Simulation summary

Compound, Case, Functional, Remark, "(σ_max − σ_max,bulk)/σ_max,bulk, bulk pulled the same way in its primitive cell [%]"
hcp Ru symmetric tilt grain boundary with boundary plane (20-21) and tilt axis [1-210], "pulled along its normal at 0 K with the lateral lattice held, 44-site bicrystal 2.7 Å across at its narrowest with boundaries 13 Å apart", RPBE, not checked against measurements, -22.8
(103)[010] symmetric tilt grain boundary in C11b MoSi2, "pulled along its normal at 0 K with the lateral lattice held, 36-site bicrystal 3.2 Å across at its narrowest with boundaries 12 Å apart", RPBE, not checked against measurements, -16.5